DFT results

Crystal	System	Functional	Remark	log10 of the equilibrium site occupancy (fraction of sites) by the intact molecule at 250 °C, neglecting reactions
bare cubic TaN(100), distorted	butylphosphonic acid adsorbed, 1.54 nm² surface unit cell, gas-phase pressure of 10 Pa	transition-state theory on rev-vdW-DF2//r²SCAN+rVV10	not checked against measurements; a structure isn't fully relaxed; its electronic state is in doubt; the adsorbed molecule has all but reacted; the ideal slab's distortion is peculiar to this cell	0.0